Task: estimate the revPBE result for BaPbTiSnO6 (space group Aem2) (remark: doubtful: it includes the strain energy of another functional's geometry).
Answer: ΔE relative to the Imm2 configuration 1.170 meV per atom

Task: estimate the GGA-PBEsol result for AlInNSb (space group #25).
Answer: average volume per atom 20.4 Å3/atom